- O-vacancy–H complex near the SiO₂/Si₀.₇₅Ge₀.₂₅(110) interface (Si₀.₇₅Ge₀.₂₅ strained to Si), d_int = 0.3 Å (in a-SiO₂, from interface #1): HSE06 (remark: one site in one model; not checked against measurements) binding energy of H relative to an interstitial H 5.2 Å into the amorphous SiO₂, EF at the valence-band maximum of Si₀.₇₅Ge₀.₂₅ (positive = bound) 0.43 eV, E_bind(H) referenced to H interstitial 5.2 Å deep in a-SiO₂, EF = (EV + EC)/2 of Si₀.₇₅Ge₀.₂₅, positive for binding 0.47 eV, EB for H relative to H_i 5.2 Å into a-SiO₂ (EF at Si₀.₇₅Ge₀.₂₅ CBM, EB > 0 bound) 1.03 eV